Calculated properties

Within r2SCAN meta-GGA, Ti2NbCu2Zn2 [C2/m] is found to have a zz component of the Ti electric-field-gradient tensor in its principal axis system of 1.39 ×10²¹ V/m², a η_Q(Ti) of 0.79, a magnitude of the Ti quadrupole coupling constant of 8.30 MHz, a maximum titanium nuclear quadrupole resonance (NQR) frequency of 1.66 MHz, a zz component of the Nb electric-field-gradient tensor in its principal axis system of 1.77 ×10²¹ V/m² and a η_Q(Nb) of 0.89.

Within r2SCAN meta-GGA, Nb3AlB4 [Pmmm] is found to have an ε_2 at 0.5 eV excluding the intraband (Drude) term of 41, an ε_2 at 0.75 eV excluding the intraband (Drude) term of 36, an ε_2 at 1 eV excluding the intraband (Drude) term of 28, an ε_2 at 1.25 eV excluding the intraband (Drude) term of 20, an ε_2 at 1.5 eV excluding the intraband (Drude) term of 23 and an ε_2 at 2 eV excluding the intraband (Drude) term of 21.